DFT results

With PBE0-D4//rev-vdW-DF2, we obtain for gaseous CdCl2 in the saturated vapor over solid CdCl2 (layered structure, space group R-3m, 1 formula unit per primitive cell) (remark: the same calculation in rev-vdW-DF2 missed its lab check on differences between like compounds; melting and decomposition are ignored) a mole fraction (at the temperature where the vapor pressure is 1 Torr) of 1.
Calculations on gaseous TaBr5 in the saturated vapor over solid Ta2Br10 (molecular crystal, space group C2/m, 3 formula units per primitive cell) with r2SCAN+rVV10//rev-vdW-DF2 (remark: the same calculation in rev-vdW-DF2 missed its lab check on differences between like compounds; melting and decomposition are ignored) yield a mole fraction (at the temperature where the vapor pressure is 1 Torr) of 1.
Calculations on gaseous AlC4Cl2H10NO in the saturated vapor over solid Al2(dmae)2Cl4 (molecular crystal, space group P21/c, Z = 2 in the primitive cell, hypothetical structure based on the Ga analogue) with rev-vdW-DF2 (remark: this method missed its lab check on differences between like compounds; melting and decomposition are ignored; this method overstates metal-organics' vapor pressures, on average over tenfold; this functional's sublimation energies depend on the pseudopotentials) yield a mole fraction (at the temperature where the vapor pressure is 1 Torr) of 0.013.
With PBE0-D4//rev-vdW-DF2, we obtain for gaseous Os3(CO)12 in the saturated vapor over solid Os3(CO)12 (crystalline molecular solid, P21/c symmetry, primitive-cell Z = 4) (remark: the same calculation in rev-vdW-DF2 missed its lab check on differences between like compounds; melting and decomposition are ignored; this method overstates metal-organics' vapor pressures, on average over tenfold) a mole fraction (at the temperature where the vapor pressure is 1 Torr) of 1.
With rev-vdW-DF2, we obtain for gaseous CdI2 in the saturated vapor over solid CdI2 (layered structure, space group P-3m1, 1 formula unit per primitive cell) (remark: this method missed its lab check on differences between like compounds; melting and decomposition are ignored; this functional's sublimation energies depend on the pseudopotentials) a mole fraction (at the temperature where the vapor pressure is 1 Torr) of 0.99.
With r2SCAN+rVV10//rev-vdW-DF2, we obtain for gaseous Ga2(OSiMe3)2Cl4 in the saturated vapor over solid Ga2(OSiMe3)2Cl4 (molecular crystal, space group P21/c, Z = 2 in the primitive cell, hypothetical structure based on the Al analogue) (remark: the same calculation in rev-vdW-DF2 missed its lab check on differences between like compounds; melting and decomposition are ignored) a mole fraction (at the temperature where the vapor pressure is 1 Torr) of 1.
Calculations on gaseous ZnC12H29N3O in the saturated vapor over solid Zn2(C10H24N3O)2(Et)2 (C10H24N3O has SMILES CN(C)CC([O-])(CN(C)C)CN(C)C) (molecular crystal, SG P-1, 1 f.u./primitive cell) with rev-vdW-DF2 (remark: this method missed its lab check on differences between like compounds; melting and decomposition are ignored; this method overstates metal-organics' vapor pressures, on average over tenfold; this functional's sublimation energies depend on the pseudopotentials) yield a mole fraction (at the temperature where the vapor pressure is 1 Torr) of 1.
Calculations on gaseous Al2(C6H11O)2Cl4 in the saturated vapor over solid Al2(C6H11O)2Cl4 (C6H11O has SMILES [O-]C1CCCCC1) (molecular crystal, space group P-1, 1 formula unit per primitive cell) with r2SCAN+rVV10//rev-vdW-DF2 (remark: the same calculation in rev-vdW-DF2 missed its lab check on differences between like compounds; melting and decomposition are ignored) yield a mole fraction (at the temperature where the vapor pressure is 1 Torr) of 1.
Calculations on gaseous Mn2(CO)10 in the saturated vapor over solid Mn2(CO)10 (crystalline molecular solid, C2/c symmetry, primitive-cell Z = 2) with r2SCAN-D4//rev-vdW-DF2 (remark: the same calculation in rev-vdW-DF2 missed its lab check on differences between like compounds; melting and decomposition are ignored; this method overstates metal-organics' vapor pressures, on average over tenfold) yield a mole fraction (at the temperature where the vapor pressure is 1 Torr) of 1.
Calculations on gaseous AlC5H12N in the saturated vapor over solid Al2(C5H10N)2H4 (C5H10N has SMILES C1CC[N-]CC1) (crystalline molecular solid, P21/c symmetry, primitive-cell Z = 2) with r2SCAN+rVV10//rev-vdW-DF2 (remark: the same calculation in rev-vdW-DF2 missed its lab check on differences between like compounds; melting and decomposition are ignored; a very soft mode may overstate the entropy and pressure) yield a mole fraction (at the temperature where the vapor pressure is 1 Torr) of 1.3e-10.
Calculations on gaseous MoOF4 in the saturated vapor over solid MoOF4 (infinite chains, sp. gr. P21/c, primitive cell containing 8 f.u.) with PBE0-D4//rev-vdW-DF2 (remark: the same calculation in rev-vdW-DF2 missed its lab check on differences between like compounds; melting and decomposition are ignored) yield a mole fraction (at the temperature where the vapor pressure is 1 Torr) of 1.
Calculations on gaseous Ga2(NMe2)4(Me)2 in the saturated vapor over solid Ga2(NMe2)4(Me)2 (molecular solid, space group P21/c, 4 f.u. per primitive cell, ordered approximation to the disordered crystal) with r2SCAN-D4//rev-vdW-DF2 (remark: the same calculation in rev-vdW-DF2 missed its lab check on differences between like compounds; melting and decomposition are ignored; this method overstates metal-organics' vapor pressures, on average over tenfold) yield a mole fraction (at the temperature where the vapor pressure is 1 Torr) of 1.
Calculations on gaseous TiC10H27N3Si in the saturated vapor over solid Ti2(C6H15NSi)2(NMe2)4 (C6H15NSi has SMILES CC[Si]([N-2])(CC)CC) (crystalline molecular solid, P21/c symmetry, primitive-cell Z = 2) with r2SCAN-D4//rev-vdW-DF2 (remark: the same calculation in rev-vdW-DF2 missed its lab check on differences between like compounds; melting and decomposition are ignored; this method overstates metal-organics' vapor pressures, on average over tenfold) yield a mole fraction (at the temperature where the vapor pressure is 1 Torr) of 2.7e-17.
Calculations on gaseous ZnC7H16O in the saturated vapor over solid Zn4(OCH2tBu)4(Et)4 (crystalline molecular solid, P42/n symmetry, primitive-cell Z = 2) with rev-vdW-DF2 (remark: this method missed its lab check on differences between like compounds; melting and decomposition are ignored; this method overstates metal-organics' vapor pressures, on average over tenfold; a very soft mode may overstate the entropy and pressure; this functional's sublimation energies depend on the pseudopotentials) yield a mole fraction (at the temperature where the vapor pressure is 1 Torr) of 0.99.
With rev-vdW-DF2, we obtain for gaseous GaC12H27O3 in the saturated vapor over solid Ga2(OtBu)6 (molecular crystal, space group P-1, 1 formula unit per primitive cell, hypothetical packing copied from the In analogue, an ordered model of a disordered crystal) (remark: this method missed its lab check on differences between like compounds; melting and decomposition are ignored; this method overstates metal-organics' vapor pressures, on average over tenfold; this functional's sublimation energies depend on the pseudopotentials) a mole fraction (at the temperature where the vapor pressure is 1 Torr) of 0.0035.
With PBE0-D4//rev-vdW-DF2, we obtain for gaseous Ga3(NMe2)3H6 in the saturated vapor over solid Ga3(NMe2)3H6 (crystalline molecular solid, P21/c symmetry, primitive-cell Z = 4) (remark: the same calculation in rev-vdW-DF2 missed its lab check on differences between like compounds; melting and decomposition are ignored; this method overstates metal-organics' vapor pressures, on average over tenfold) a mole fraction (at the temperature where the vapor pressure is 1 Torr) of 1.